Simulation summary

Task: estimate the r²SCAN ΔSCF on r²SCAN+rVV10 geometries result for a surface Ir atom (bonded to 9 Ir, and to Hf of the adsorbate; level with the adsorbate-free surface's top heavy atom; one of 2 alike) beside intact adsorbed Hf(NMe2)4 on clean Ir(111) (coverage = 0.98/nm2) (remark: its lab check passed, but had no case like this).
Answer: core-level Ir 4f7/2 binding energy (from the Fermi level, calibrated to one measured line) 60.25 eV, core-level Ir 4f7/2 binding-energy shift (relative to the substrate's own line) -0.56 eV, initial-state part of the Ir 4f7/2 shift (relative to the substrate's own line) -0.64 eV and final-state (screening) part of the Ir 4f7/2 shift (relative to the substrate's own line) 0.08 eV